Formula, Space group, Theory, Perceptual lightness L*, a* coordinate in CIELAB color space, CIE b*, Chroma C*
IrRhScY, "F4̄3m, No. 216", DFT-r2SCAN, 76, 6, 23, 24
TiYAs₂, "R3̄m, No. 166", DFT-r2SCAN, 71, -2, -2, 3
Rh₄PrB₄, "P4₂/nmc, No. 137", DFT-r2SCAN, 77, 2, -2, 3
In₂ZnLa, "Cmcm, No. 63", DFT-r2SCAN, 82, -1, 0.00, 1
Rh₆CaGe₄, "P6̄m2, No. 187", DFT-r2SCAN, 78, 3, 3, 4
RhYGe, "P6̄2m, No. 189", DFT-r2SCAN, 72, -2, 3, 4
AlNiCu₂, "P4/mmm, No. 123", DFT-r2SCAN, 77, -2, 1, 2
Hf6Zn5Al, Immm, DFT-r2SCAN, 80, 0.00, 1, 1
ZnRhY₂, "Amm2, No. 38", DFT-r2SCAN, 79, 1, 4, 4
MoW₃Te₂Se₂S₄, "P3m1, No. 156", r²SCAN+rVV10, 70, 1, -3, 3
Pt₂RuLa₄, "Pbam, No. 55", DFT-r2SCAN, 74, 0.00, 5, 5
Pd₂TaTe₃, "P2₁/m, No. 11", r²SCAN+rVV10, 71, -2, -1, 2
CuPtRuNb, "Pmmm, No. 47", DFT-r2SCAN, 84, 0.00, 0.00, 0.00
Mg3RhAu2In3, P-62m, DFT-r2SCAN, 80, 9, 1, 9
ZnPtTa, "P6̄2m, No. 189", DFT-r2SCAN, 79, -1, -1, 1
RuSc₂Si₂, "C2/m, No. 12", DFT-r2SCAN, 73, 2, 0.00, 2